Calculated properties

Within r²SCAN+rVV10, H diffusion in the Ru bulk (remark: the same calculation in r2SCAN missed its lab check) is found to have an E(substitutional H) − E(most stable H state there) of 2.55 eV and a relative energy of interstitial H, referenced to the most stable H state there of 0.00 eV.
Within r²SCAN, hydrogen grain-boundary diffusion along the CSL Σ5 (210)[001] symmetric tilt boundary in face-centred cubic silver (remark: this method missed its lab check) is found to have an E(substitutional H) − E(most stable H state there) of 0.19 eV and a relative energy of interstitial H, referenced to the most stable H state there of 0.00 eV.